Task: estimate the r²SCAN+rVV10 result for a surface Mo atom (bonded to 2 O and 10 Mo, and to O of the adsorbate; 1.1 Å below the adsorbate-free surface's top heavy atom) beside reacted HCOOH (split into CHO2 (on Mo) and H (on O)) on O-covered Mo(110) (0.50 ML, threefold sites, 2×1) (adsorbate coverage of 0.89 per nm²) (remark: other products may be lower).
Answer: min. Mo-O bond distance 2.04 Å, largest bonded Mo–O distance 2.06 Å, min. Mo-Mo bond distance 2.62 Å, longest Mo–Mo bond length 3.17 Å and length of the Mo-O bond to the adsorbed species 2.47 Å

Task: estimate the PBE0-D3(BJ)/SMD//B3LYP-D4 result for the aqueous oxidation of the Ge-Si bond of Ge(SiH3)(OH)2-SiH3 (a cluster model of SiGe) by peracetic acid with HF (3 further explicit waters, etchant at 1 mol/L, its parts already together, multistep oxidation) (remark: this method missed its lab check; ωB97M-V's barriers for Ge and SiGe are far above those from measured etch rates).
Answer: free energy of activation ΔG_act (25 °C, max. rise from reactants or any prior minimum) 76.1 kJ mol⁻¹ and log10 of the per-bond transition state theory rate in s⁻¹ at 25 °C with 1 M preformed etchant complex -0.5

Q: What does LAK on r²SCAN geometries give for In-site-doped InGaZnO4 (R3m, Ta/(Ta + In) = 6.25 at.%, N_Ta = 7.7×10²⁰ cm⁻³) (crystal with separate Ga and Zn layers, neutral dopants in a periodic supercell, undoped r2SCAN lattice parameters, without SOC) (remark: the same calculation in HSE06 missed its lab check)?
A: The calculated bandgap shift upon doping, measured between the host-like band edges is -0.023 eV.

Task: estimate the scalar-relativistic MP2 result for an isolated pair of neutral He and Cl atoms (lowest electronic state found, relative to the separate atoms) (remark: not checked against measurements).
Answer: V(r = 2 Å) 0.367 eV, V(r = 2.2 Å) 0.163 eV, V(r = 2.4 Å) 0.065 eV and V(r = 2.6 Å) 0.022 eV

Q: What does CCSD(T)//ωB97X-D3(BJ) give for gaseous CF3CH2OH (name: 2,2,2-trifluoroethanol)?
A: The vertical ionization energy is 11.90 eV and the ionization energy (adiabatic) is 11.18 eV.

Task: estimate the LDA result for defective anatase TiO2 (16 f.u. cell, 4 Ti → Ta, 1 Ti vacancy) (lowest in energy of the arrangements tried, cell shape and volume relaxed) (remark: the same calculation in r2SCAN+rVV10 missed its lab check; the rutile cell can't hold a distortion that may lower it; these methods wrongly put other TiO2 phases below rutile).
Answer: energy relative to rutile -0.5 meV per formula unit

Q: What does transition-state theory on rev-vdW-DF2//r²SCAN+rVV10 give for bis(cyclopentadienyl)ruthenium adsorbed on a full inhibitor layer of bis(dimethylamino)dimethylsilane (bound by SiMe2(NMe2)2 → SiC6H17N2* + ½ H2; 1.9 per nm²) on clean Ru(0001) (1.57 nm² supercell) (remark: not checked against measurements; with estimated vibrations)?
A: The Arrhenius Ea for molecular desorption at 250 °C is 0.55 eV, the base-10 logarithm of the rate constant for desorption of the intact molecule in s⁻¹ at 150 °C is 9.7, the base-10 logarithm of the rate constant for desorption of the intact molecule in s⁻¹ at 250 °C is 11.0 and the base-10 logarithm of the rate constant for desorption of the intact molecule in s⁻¹ at 350 °C is 11.9.

Task: estimate the HISS result for fluorine substituting for oxygen in amorphous InGaZnO4 generated with a cooling rate of 270 K/ps (mean across sites) (remark: a learned potential made the glass; not checked against measurements; the sites that gave a value needn't be typical).
Answer: O-vacancy filling reaction energy vs. ½F2 (q_empty = 0, q_filled = +1, EF at CBM, favorable below zero) -4.40 eV and O-vacancy filling reaction energy vs. ½F2 (q_empty = +2, q_filled = +1, EF at CBM, favorable below zero) -5.10 eV

Task: estimate the PBE0-D3(BJ)//ωB97X-D3(BJ) result for gaseous 1-C4F8 (name: octafluoro-1-butene) (remark: this method's mean absolute error is over its lab check's limit).
Answer: adiabatic electron affinity Eea 0.41 eV

Q: What does HSE06 + Boltzmann transport with a constant mean free path give for the hafnium antimonide Hf3Sb (I-4) (cell and coordinates from the r²SCAN meta-GGA) (remark: the same calculation in r2SCAN missed its lab check; so anisotropic that a polycrystal's value can lie far from the mean)?
A: The ordinary low-field Hall coefficient RH for B ∥ a at 295 K (negative for electrons) is -11.0 ×10⁻¹⁰ m³/C, the ordinary weak-field Hall coefficient at 295 K with the field along the c axis (negative for electron-like carriers) is -13.9 ×10⁻¹⁰ m³/C and the low-field ordinary Hall constant at 295 K, averaged over field directions (positive if hole-like) is -11.9 ×10⁻¹⁰ m³/C.

Task: estimate the rev-vdW-DF2//r²SCAN+rVV10 result for the reaction Si-H* + SiMe3(NMe2) → Si-SiMe3* + HNMe2 (SiMe3(NMe2) = (dimethylamino)trimethylsilane) on Si(100)-(2×1) with two H per dimer, one on each dimer atom (1.18 nm² supercell) (remark: not checked against measurements).
Answer: ΔEr for forming the adsorbed products from the non-interacting reactants -0.25 eV, reaction energy including product desorption, relative to the separated reactants 0.04 eV and desorption energy E_des of the gas-phase product 0.29 eV

Task: estimate the r²SCAN+rVV10 result for a slab model of the orthorhombic Pca21 ZrO2 (111) surface (free-standing, 5 cation layers) (polar along c, each face carrying 2 H2O per 46 Å² surface cell) (remark: not checked against measurements; it may have no barrier to the lower form; only metastable).
Answer: mean cation–anion bond length in cation layer 1 (numbered from the positively polarized face) 2.118 Å, mean cation–anion bond length in cation layer 2 (numbered from the positively polarized face) 2.128 Å, mean cation–anion bond length in cation layer 3 (numbered from the positively polarized face) 2.134 Å, mean cation–anion bond length in cation layer 4 (numbered from the positively polarized face) 2.135 Å and mean cation–anion bond length in cation layer 5 (numbered from the positively polarized face) 2.134 Å

Task: estimate the HSE06 on r²SCAN+rVV10 geometries result for Pca2₁ Hf0.5Zr0.5O2 with 12.5% Bi on cation sites, compensated by vacancies on 3.12% of O sites (stress-free cell, one SQS of composition Hf14Zr14Bi4O62, uniform +P to -P reversal, polar ↔ spacer layers).
Answer: calculated VBM–CBM gap (at the transition state) 3.77 eV

Q: What does RPBE//rev-vdW-DF2 give for the reaction SiFN(CH3)2* → SiN(CH3)2* + F* on Si-terminated Mo3Si(110) (remark: not checked against measurements)?
A: The reaction energy with each species adsorbed separately is 0.33 eV.

Task: estimate the rev-vdW-DF2 result for the niobium phosphide Nb2P (Pmma) (remark: not checked against measurements).
Answer: ΔGf at T = 200 °C (harmonic, reference states: solid Nb, black P) -0.819 eV atom⁻¹, ΔGf at T = 300 °C (harmonic, reference states: solid Nb, black P) -0.812 eV atom⁻¹ and ΔGf at T = 400 °C (harmonic, reference states: solid Nb, black P) -0.805 eV atom⁻¹

Task: estimate the optB88-vdW//rev-vdW-DF2 result for a layer of adsorbed CH3CH(CH2)CH3 on aluminum-terminated RuAl (100) (surface cell area 1.07 nm²) (remark: not checked against measurements).
Answer: E_form per adsorbate (mean, 0.9 nm⁻², reference states CH4(g), H2(g)) 1.73 eV, E_form per adsorbate (mean, 1.9 nm⁻², reference states CH4(g), H2(g)) 1.68 eV, E_form per adsorbate (mean, 2.8 nm⁻², reference states CH4(g), H2(g)) 1.62 eV, E_form per adsorbate (mean, 3.7 nm⁻², reference states CH4(g), H2(g)) 1.63 eV, E_form per adsorbate (mean, 4.7 nm⁻², reference states CH4(g), H2(g)) 1.91 eV and E_form per adsorbate (mean, 5.6 nm⁻², reference states CH4(g), H2(g)) 2.32 eV

Task: estimate the r²SCAN+rVV10 result for Pca2₁ ZrO2 with 18.8% Gd on cation sites, compensated by vacancies on 4.69% of O sites (σ = 0, Zr26Gd6O61 SQS (one configuration), monodomain, direction 1 = longest axis, direction 3 = +P defined from the fluorite structure) (remark: not checked against measurements; the polar phase is strongly distorted; a more distorted form of the stress-free polar phase is lower; linear only in small strains).
Answer: piezoelectric tensor component d31 2.3 pm/V, piezoelectric tensor component d32 -1.9 pm/V, piezoelectric tensor component d15 2.3 pm/V and piezoelectric tensor component d24 11.9 pm/V

Q: What does GGA-PBEsol give for the fcc iridium (111) junction containing 3.5 nitrogen atoms per square nanometre at the interface (stack given from the bottom upwards, close-packed rows parallel, two leads in alignment) (remark: the same calculation in r2SCAN missed its lab check; an idealized interface)?
A: The work of separation at the weakest cut is 3.69 J m-2.

Task: estimate the ωB97M-V//ωB97X-D3(BJ) result for gaseous Mo(CO)2(CNMe) (name: dicarbonyl(methyl isocyanide)molybdenum).
Answer: vertical ionization energy 6.88 eV

Task: estimate the ωB97M-V//ωB97X-D3(BJ) result for the gas-phase dissociation Si(iPr)F3⁺ → SiF3⁺ + iPr (remark: not checked against measurements).
Answer: 0 K dissociation energy 2.83 eV

Q: What does r²SCAN+rVV10 give for one Bi atom on free-standing monolayer GaS with one S vacancy in the upper face (remark: this method missed its lab check; may not be converged)?
A: The Eb at the lowest-energy site, relative to the free atom (positive = bound) is 2.53 eV, the energy at the penetration transition state, referenced to the free atom is 2.00 eV, the adsorption energy at the most stable site relative to bulk Bi, negative if more stable than the bulk is 0.01 eV, the saddle-point energy for Bi permeation through the sheet, relative to bulk Bi is 4.55 eV, the lowest-energy-site energy with respect to an adatom on the pristine monolayer is -2.33 eV and the relative energy of the pass-through transition state (zero: adatom on pristine sheet) is 2.21 eV.

Q: What does r²SCAN + dilute-defect thermodynamics give for antisite rhenium on the aluminum sublattice (Re_Al) in Al-Re compound Al6Re (Cmcm) (Al on Wyckoff site 8f) (remark: not checked against measurements)?
A: The effective defect formation energy in the stoichiometric compound at low temperature is 1.86 eV.

Q: What does r²SCAN+rVV10 give for the band of the symmetric Mo-Cl stretch of Cl bonded to Mo (one mode per cell) at the reacting site before the step O-MoCl4* + NH3 → O-MoCl3(NH2)* + HCl (earlier: MoCl5 binds at O-H and loses Cl as HCl) on α-cristobalite SiO2(101) with 4.9 single silanols per nm² (1.6 nm² cell)?
A: The mean bond length ⟨r⟩ of the stretching bonds is 2.253 Å and the Cartesian IFC between the bonded atoms in the bond direction is 14.1 eV/Å².

Q: What does LAK on r²SCAN geometries give for SiGe (F-43m) with Sn on 3.12% of the Si sites (7.3×10²⁰ cm⁻³) (ordered alloy, periodic array of neutral dopants, at the undoped r2SCAN lattice, no spin-orbit coupling) (remark: not checked against measurements)?
A: The conduction-band velocity normalised to the undoped value, after correction for supercell folding, at the energy to which one electron per dopant would fill the band is 1, the unfolded conduction band (CB) weight at the Fermi level for an electron density equal to the dopant density is 97 %, the Sn character of the CB (at EF for 1 e⁻ per dopant) is 1.7 % and the replaced-atom character of the undoped conduction band at the energy corresponding to a filling of one electron per dopant is 1.5 %.